Calculated properties

Crystal & Functional & Hole self-trapping energy [eV] & Depth of the in-gap state of the self-trapped hole [eV] \\
\hline
rhombohedral yttrium oxychloride & r2SCAN+rVV10 & 0.44 & 1.70 \\